Calculations on HgGa4P4Te (space group R3m) (-3.6% biaxial strain in the (0001) plane) with r²SCAN yield a cell length a of 3.803 Å, a lattice parameter c of 51.39 Å, a density of 5.659 g cm⁻³, a ⟨dNN⟩ of 2.375 Å, a distance from gallium to the closest atom in its first coordination shell of 2.334 Å and a longest Ga–neighbour distance in the first coordination sphere of 2.625 Å. With r²SCAN, we obtain for trigonal MgZn₅S₄Se₂ (space group P3m1, trigonal) a static dielectric constant ε0 of 8.5. With r²SCAN, we obtain for Ti5Sn (space group Cmmm) a DOS near EF (about ±0.2 eV) of 1.055 states/eV per atom, a polarization-averaged intraband plasma energy of 2.313 eV and a bulk resistivity × MFP, directional mean of 21.00 10⁻¹⁶ Ω m². With r²SCAN, we obtain for rhombohedral K₃AuC₄N₄ (space group R3c, rhombohedral) a static dielectric constant ε0 of 6.0. With r²SCAN, we obtain for orthorhombic Rb₂LiSb (space group Cmcm, orthorhombic) an atomic volume of 39.6 Å³/atom. With r2SCAN+rVV10, we obtain for trigonal ordered WSe₁.₂₅Te₀.₇₅ (space group P3m1, trigonal) a lowest optical phonon frequency at Γ (imaginary shown as negative) of 14.43 cm-1. With GGA-PBEsol, we obtain for tetragonal La₃CaMg₂ (space group P4/mmm, tetragonal) a DOS near EF (about ±0.2 eV) of 0.899 states/eV per atom, a G_Hill of 18.32 GPa, a polycrystalline Young's modulus (Hill) of 45.67 GPa, a C11 of 45.68 GPa, a C12 of 24.65 GPa and a C13 of 24.64 GPa. Calculations on cubic MgTiCuZn (space group F4̄3m, cubic) (at 5 GPa) with r²SCAN yield a lowest optical phonon frequency at Γ (imaginary shown as negative) of 139.8 cm-1. Calculations on rhombohedral ScZn₂SbO₆ (space group R3, rhombohedral) (+1.2% [0001] uniaxial strain) with r²SCAN yield an elastic strain energy of 1.021 meV atom⁻¹ and a uniaxial stress (tension positive) of 2.474 GPa. Calculations on NiIn2S4 (space group C2/m) with optB86b-vdW yield a highest spin moment of any atom of 1.154 μB. Calculations on orthorhombic Cu₂ZnSiSe₂Te₂ (space group Fmm2, orthorhombic) with r²SCAN yield a conduction-band effective mass of 0.23 m0. With DFT-LDA, we obtain for cubic LiNbOsPb (space group F4̄3m, cubic) (keeping the LiNbOsSn lattice) a static dielectric constant ε0 of 45.7.